At the rev-vdW-DF2 level, a bilayer of PtSSe (S-Pt-Se from the bottom) on SnS2 in AbC CaB stacking (sites lettered from the bottom, anions in capitals, strained to a common lattice) (remark: not checked against measurements) shows an electrostatic potential step (vacuum above minus below) of 642.7 mV. At the optB86b-vdW level, a bilayer of HfSSe (Se-Hf-S from the bottom) on HfSSe (S-Hf-Se from the bottom) in AbC AcB stacking (stacking written from the bottom layer up, anion sites capitalized) (remark: not checked against measurements) shows an electrostatic potential step (vacuum above minus below) of 82.9 mV, an interlayer shear mode of rigid layers of 13.0 cm-1, an interlayer breathing mode of rigid layers of 28.7 cm-1 and a mean electrostatic potential at the upper layer's atoms minus the lower's of 69.9 mV. At the optB86b-vdW level, a bilayer of GaSe-type GaInSe2 (Se-Ga-In-Se from the bottom) on ZrSe2 midway between AbC AbbA and AbC BccB stacking (stacking notation starts at the bottom, capitals mark anions, common in-plane lattice imposed on the layers) (remark: not checked against measurements) shows an electrostatic potential step (vacuum above minus below) of -200.7 mV. At the rev-vdW-DF2 level, a vertically stacked bilayer of HfSSe over HfSe2 (HfSSe ordered S-Hf-Se from below) in AbC CbA stacking (stacking notation starts at the bottom, capitals mark anions, common in-plane lattice imposed on the layers) (remark: not checked against measurements) shows an electrostatic potential step (vacuum above minus below) of -51.6 mV. According to HSE06-D3(BJ) on r²SCAN+rVV10 geometries, a bilayer of GaSe-type GaInSe2 (Se-In-Ga-Se from the bottom) on SnSe2 midway between AbC AccA and AbC BaaB stacking (stacking notation starts at the bottom, capitals mark anions, common in-plane lattice imposed on the layers) (remark: not checked against measurements) has an electrostatic potential step (vacuum above minus below) of 297.7 mV. At the HSE06-D3(BJ) on r²SCAN+rVV10 geometries level, an antiparallel bilayer of CdI2-type ZnBr2 on HfSe2 midway between AbC AcB and AbC BaC stacking (stacking notation starts at the bottom, capitals mark anions, common in-plane lattice imposed on the layers) (remark: not checked against measurements) shows an electrostatic potential step (vacuum above minus below) of 64.4 mV. At the HSE06-D3(BJ) on r²SCAN+rVV10 geometries level, a Janus MoSSe homobilayer with atomic sequence S-Mo-Se-Se-Mo-S and stacking sequence AbA BcB from bottom to top (anion sites in capitals, lowest plane first, at a biaxial strain of +4%) (remark: not checked against measurements) shows an electrostatic potential step (vacuum above minus below) of -48.3 mV. According to optB86b-vdW, AbC CaB-stacked ZrSSe on ZrS2, with ZrSSe ordered Se-Zr-S from the bottom (stacking notation starts at the bottom, capitals mark anions, common in-plane lattice imposed on the layers) (remark: not checked against measurements) has an electrostatic potential step (vacuum above minus below) of 63.3 mV. According to optB86b-vdW, bilayer GaSe-structure In2SSe in AbbA BccB stacking with S faces meeting at the interface (Se-In-In-S below, S-In-In-Se above) (stacking written from the bottom layer up, anion sites capitalized) (remark: not checked against measurements) has an electrostatic potential step (vacuum above minus below) of 27.4 mV, an interlayer shear mode of rigid layers of 15.3 cm-1, an interlayer breathing mode of rigid layers of 25.1 cm-1 and a mean electrostatic potential at the upper layer's atoms minus the lower's of 26.7 mV.